BiMg2Na3O6 [C2/m] by Boltzmann equation in r2SCAN -> relative coherence contribution to the lattice thermal conductivity at 300 K (r2SCAN) 5 %, average κL at 300 K (BTE, r2SCAN) 6.04 W/(m K), κph anisotropy ratio (max/min, 300 K, r2SCAN-BTE) 1.55, κ_lat along the lowest-conductivity axis (T = 300 K, BTE, r²SCAN) 4.54 W/(m K), average frequency-normalised phonon broadening at 300 K at the r2SCAN level 1.6 %
H3PdRa [I4/mmm] by r²SCAN -> net magnetic moment μ 0.00 Bohr magnetons per atom
HHf4Ta3 [I-4m2] by r²SCAN -> D_calc 14.24 g/cm^3, cohesive energy of the solid 6.46 eV/atom, DOS at EF 1.248 per eV per atom
Tl2SrO2 [R-3m] by r²SCAN -> calculated direct band gap 2.08 eV
BaCl6Pb2 [P321] by HSE06 -> calculated direct band gap 4.30 eV
Ga5OsZr3 [P-62m] by phonons alone in PBEsol, at 300 K -> electron mean free path at 300 K 6.6 nm
B1 scandium arsenide by r²SCAN -> electrical resistivity due to phonon scattering at 300 K in the direction of highest conductivity, calculated with r²SCAN 18.05 μΩ cm, resistivity anisotropy ρ_max/ρ_min (r2SCAN) 1, electron-phonon resistivity at 77 K in the Ziman approximation 1.78 μΩ cm, phonon-limited (1/ρ)(dρ/dT) at T = 300 K from r2SCAN 0.39 % per K, r2SCAN Drude scattering time τ at 300 K 40.2 fs, r2SCAN plasma frequency 2.59 eV
CsCuF4 [I4/mcm] by r²SCAN -> calculated band gap Eg 2.07 eV
GaNaNiSr [Cmcm] by r²SCAN -> width of the photon-energy range with indefinite permittivity 0.00 eV, CIE 1976 a,b chroma 6, L* value 78, redness (a*) 1, CIELAB b* 6, smallest principal value of ħω_p 3.26 eV
Ga3P2Si5 [Pmma] by GGA-PBEsol -> net magnetic moment μ 0.00 Bohr magnetons per atom
MnMo7 [Im-3m] by GGA-PBEsol -> electron-phonon resistivity at 300 K along the direction of highest conductivity 9.74 μΩ cm, average phonon-limited current spin polarization -52 %, abs(mean current spin polarization), e–ph scattering only 52 %, maximum spin polarization of the phonon-limited current over all directions 52 %
D023-Ga3Zr by GGA-PBEsol -> resistivity of a square wire of width 8 nm at 300 K 26.8 μΩ cm
γ-magnesium hydride by G0W0@r2SCAN -> lowest direct QP gap from one-shot GW starting from r2SCAN 6.34 eV, ΔEg (direct minus fundamental, G0W0 from r²SCAN) 0.10 eV
filled skutterudite LaOs4P12 [Im-3] by r²SCAN -> cell volume per atom 15.7 Å³ per atom
AuBiBr2I2 [C2/m] by r²SCAN -> E_f -0.48 eV/atom
K2ZnBr4 (potassium tetrabromozincate) [P2_1] by r2SCAN, static, by perturbation theory -> powder d_eff in the static limit 0.43 pm/V, static-limit second-order nonlinear coefficient d for identical polarisations at the optimum orientation 0.99 pm/V